Computed values

Crystal, Symmetry, Method, Effective mass of electrons [m₀]
ZnCdHgSe2Te, Cm, HSE06, 0.06
monoclinic Au2 Bi2 Cs1 K1 Rb2, "Pm, No. 6", PBEsol, 0.24